Calculations on monoclinic Ga2Mn3O8 in C2/m with r²SCAN+U yield a shear modulus G of 72 GPa and a Young's modulus E of 190 GPa.

With r²SCAN, we obtain for orthorhombic AlZr4C2 in Cmcm a shear modulus G of 101 GPa and a Young's modulus E of 247 GPa.

Calculations on ZnOsO4 in Cmmm with r²SCAN yield a shear modulus G of 77 GPa and a Young's modulus E of 204 GPa.

With r²SCAN, we obtain for Sr4Pd3Ge in Amm2 a shear modulus G of 18 GPa and a Young's modulus E of 46 GPa.